First-principles data

Calculations on SnHg2Be3Se6 (space group C2) with r2SCAN (remark: doubtful) yield a hole effective mass (harmonic mean over directions) of 0.990 m₀.

Calculations on ordered In$_{0.75}$Ga$_{0.25}$Se$_{0.75}$S$_{0.25}$ (space group Cm, No. 8) (-1% (100) biaxial strain) with LDA yield a hole effective mass (harmonic mean over directions) of 0.245 m₀.

Calculations on LaHfSbO6 (space group P312) with PBEsol (remark: doubtful) yield a hole effective mass (harmonic mean over directions) of 4.824 m₀.

With r2SCAN, we obtain for TlLa$_{2}$NaSe$_{4}$ (space group P2/m, No. 10) a hole effective mass (harmonic mean over directions) of 0.368 m₀.